With ωB97M-V//ωB97X-D3(BJ), we obtain for gaseous Si(OMe)3(StBu) (name: (tert-butanethiolato)trimethoxysilane) a contribution of sulfur 3p atomic orbitals to the molecular orbital that loses an electron on vertical ionization of 86 %, a contribution of carbon 2p atomic orbitals to the molecular orbital that loses an electron on vertical ionization of 5 % and a root-mean-square radius of the orbital emptied on vertical ionisation of 1.6 Å.
With HSE06 ΔSCF on r2SCAN+rVV10 geometries, we obtain for a Sn atom (bonded to 2 O and 2 N) of gaseous bis(1-dimethylamino-2-methyl-2-propoxo)tin (Sn(dmamp)2) (single molecule in vacuum) (remark: its calibration, in a metal, may not carry over) a binding energy E_b of the tin 3d5/2 level with respect to the vacuum level on a scale anchored to one measured peak of 490.80 eV.
Calculations on BCl3 adsorbate on chlorinated P2_1/c HfO2(-111), 2.3 terminal and 6.9 bridging Cl nm⁻² (0.76 intact molecules per nm²) with r2SCAN+rVV10 yield a shortest adsorbate-surface B(ads)···Cl(surf) contact (non-bonded) of 3.31 Å and a largest change in B-Cl bond length on adsorption of 0.007 Å.
Calculations on the etch step (*O)SiCl3 + HCl(g) + H2O(g) → *OH + H2O(g) + SiCl4(g) (HCl breaking the last Si-O back bond, with H2O as the proton's relay; once the site has reacted with 2 HCl) on a-SiO2 surface with OH coverage of 4.1 nm⁻² (1.45 nm² slab cell, reaction at the Si with starting bonds of 1.61 Å to O and 2.01, 2.03 and 2.04 Å to Cl, of which the 1.61 Å one is cleaved) with HSE06-D3(BJ)//r2SCAN+rVV10 with a ωB97M-V cluster correction (remark: not checked against measurements; one patch of a glass that a learned potential made; one site of one small amorphous model; the surface is metastable, as it has a lower form) yield an overall reaction energy (isolated reactants to isolated products) of 0.35 eV, a reaction energy before product desorption (relative to isolated reactants) of -0.29 eV and an energy to remove the two co-adsorbed product molecules to the gas phase of 0.64 eV.
With harmonic transition-state theory on rev-vdW-DF2, we obtain for the reaction ZnCl* + H* → Zn* + HCl* on Ir(111) (remark: this method missed its lab check on barriers; no saddle was found on the path) a log10(k_f/s⁻¹) at 200 °C, per site at unit coverages of -0.8, a log10(k_f/s⁻¹) at 300 °C, per site at unit coverages of 1.8, a log10(k_f/s⁻¹) at 400 °C, per site at unit coverages of 3.7 and a log10 of the reverse rate coefficient in s⁻¹ per surface site at 300 °C, for unit coverages of the reacting species of 13.1.
With DFT-HSE06, we obtain for wurtzite Ga0.75Sc0.25N containing 50 at.% aluminum relative to total cations (zero pressure, one Al24Sc12Ga12N48 SQS) (remark: this method missed its lab check) a computed E_g (counting any defect levels) of 4.59 eV.
Calculations on the first intermediate in the cleavage of the In–P bond of the InP cluster model In(OH)2(H2O)-PH2 by H2SO4 in aqueous solution (3 further explicit waters, etchant at 1 mol/L, its parts already together, a path on which the metal first binds the new group; at this point: with the bond whole and a new group other than water on the metal) with ωB97M-V/SMD//B3LYP-D4 yield a WBI(In–P_leaving) of 0.97, an IAO atomic charge at the In centre of 1.34 e and a leaving P atom charge (IAO) of -0.22 e.
With ωB97M-V//PBE0-D3(BJ), we obtain for the gas-phase reaction MgMe2 + NH3 → MgMe(NH2) + CH4 (remark: not checked against measurements) an enthalpy of reaction at 298 K of -74.4 kJ/mol, a reaction Gibbs energy, Δ_rG, at T = 298 K and p = 1 bar of -73 kJ/mol, a reaction Gibbs energy, Δ_rG, at T = 500 K and p = 1 bar of -73 kJ/mol and a reaction Gibbs energy, Δ_rG, at T = 700 K and p = 1 bar of -72 kJ/mol.
Calculations on Ge(Be) in α-beryllium monoxide (charge state +2) with DFT-r2SCAN yield a separation between the germanium atom and each of its 3 nearest oxygen atoms of 1.76 Å, a stretching force constant between germanium and each of its 3 nearest oxygen atoms of 24.6 eV/Å², a 4th shortest Ge–O interatomic distance of 1.77 Å and a bond-stretching force constant k between Ge and its 4th closest O atom of 22.3 eV/Å².
With DFT-HSE06, we obtain for O(i) in magnesium monoxide (Fm-3m) (lowest formation energy configuration for each q) (remark: not checked against measurements) an elastic dipole P at charge -2, Fermi level at the valence band maximum, with P_ij = P δ_ij (positive for expansion of the host) of 30.0 eV.
Calculations on gaseous MoBr⁺ (quintet, cation of: molybdenum monobromide) with ωB97X-D3(BJ) yield a net atomic charge of molybdenum in the Hirshfeld scheme of 1.04 e, a net atomic charge of bromine in the Hirshfeld scheme of -0.04 e, a Hirshfeld atomic spin population of molybdenum of 3.79 and a Hirshfeld atomic spin population of bromine of 0.21.
With TASK, we obtain for a single oxygen vacancy near the interface between (100)-oriented orthorhombic Hf0.5Zr0.5O2 and the amorphous Al2O3 beneath it (0.0 Å deep in the a-Al2O3 layer measured from interface 1, bonded to 2 Al, 1 Hf and 1 Zr) (remark: one site in one model; the same calculation in HSE06 missed its lab check) an effective correlation energy U (negative for negative-U behavior), charge state 0 of 0.81 eV and an effective correlation energy U (negative for negative-U behavior), charge state -1 of 0.29 eV.
Calculations on La,Ge-codoped polar orthorhombic (Pca2_1) Hf0.5Zr0.5O2 with La on 6.25% and Ge on 3.12% of the cation sites and compensating vacancies on 1.56% of the O sites (zero external stress, one Zr15Hf14La2GeO63 SQS supercell, one domain, index 1 for the long axis and 3 for the polar axis, pointing along P relative to fluorite) with r2SCAN+rVV10 (remark: not checked against measurements) yield a piezoelectric stress constant e33 of -1.24 C m⁻², a piezoelectric stress constant e31 of -1.22 C m⁻², a piezoelectric stress constant e32 of -1.29 C m⁻², a piezoelectric stress constant e15 of -0.11 C m⁻² and a piezoelectric stress constant e24 of 0.73 C m⁻².
Calculations on the reaction Zn(C2H5)2(g) + Si2H6(g) → Zn(C2H5)(SiH3)(g) + SiH3CH2CH3(g) with transition-state theory with Eckart tunneling on ωB97M-V//ωB97X-D3(BJ) (remark: not checked against measurements) yield a common logarithm of the high-pressure limiting rate coefficient in cm³ molecule⁻¹ s⁻¹ at 100 °C of -34.4, a common logarithm of the high-pressure limiting rate coefficient in cm³ molecule⁻¹ s⁻¹ at 200 °C of -30.3, a common logarithm of the high-pressure limiting rate coefficient in cm³ molecule⁻¹ s⁻¹ at 300 °C of -27.6 and a common logarithm of the high-pressure limiting rate coefficient in cm³ molecule⁻¹ s⁻¹ at 400 °C of -25.7.
Calculations on gaseous SiF3(O2CH) with PBE0-D3(BJ) yield a dipole moment of the molecule, μ of 2.10 D, a HOMO energy level of -9.29 eV, a computed HOMO-LUMO separation of 8.20 eV, a ZPVE of 89.6 kJ/mol, a standard molar entropy S°_m(298 K) of 356 J/(mol K) and a harmonic frequency of the mode with the highest IR intensity of 1197 cm⁻¹.
With harmonic transition-state theory on r2SCAN+rVV10//rev-vdW-DF2, we obtain for the reaction Si2H6* → 2 SiH3* on Si-terminated tetragonal MoSi2(112) precovered with 7.3 O per nm² (cell cross-section 1.24 nm^2) (remark: the same calculation in rev-vdW-DF2 missed its lab check on clean surfaces' barriers; the layer has a lower arrangement that the search missed; the surface itself rearranges; counts from the reactant's rearranged layer; may include a further rebuilding of the surface; any barrier to entering the layer is left out; DFT didn't follow the whole path) a log10 of the reactive sticking coefficient at 300 °C, neglecting site blocking by the layer of -3.7.